When MgLa2GeO6 (space group R-3) is calculated with PBEsol+SOC, the calculated widest gap near the Fermi level is 4.275 eV and the calculated gap between filled and empty levels is 4.275 eV.
We ran rev-vdW-DF2 on Y on the La site (next to 1 Sn and 5 Te) in La5SnTe4 (space group I4/m) (1/15 substitution) (remark: doubtful: it includes the strain energy of another functional's geometry) and found that its substitution energy is 0.42 eV.
When Te on the Se site (next to 1 In) in YInSe3 (space group P3m1) (1/27 substitution) is calculated with HSE06+D3(BJ) (remark: doubtful: it includes the strain energy of another functional's geometry), the substitution energy is 0.88 eV.
We ran HSE06 on neutral antisite Pb on the Ca sublattice in a sheet of Ca2PbBr6 (27-atom supercell) and found that its ionization energy is 7.67 eV.
We ran r2SCAN+SOC on the (11-20) surface of ZrAuIn (space group P63/mmc) (7.2 Å film) and found that its density of states within about 0.2 eV of the Fermi level is 0.900 states/eV per atom.
When CaPbSn2Te2S2 (space group Imma) is calculated with LDA (remark: doubtful: it includes the strain energy of another functional's geometry), the energy of mixing from CaPbSn2Te4 and CaPbSn2S4 in the Imma structure is 99.27 meV/atom.
When LaIr2 (space group Fd-3m) is calculated with PBEsol+SOC, the density of states within about 0.4 eV of the Fermi level is 0.788 states/eV per atom.
We ran GW (G0W0@r2SCAN) on SnGe5S3Te3 (space group P1) (remark: doubtful: the step to a band edge, which was taken from another method's bands, may not hold here) and found that its calculated widest gap near the Fermi level is 0.302 eV and its calculated gap between filled and empty levels is 0.302 eV.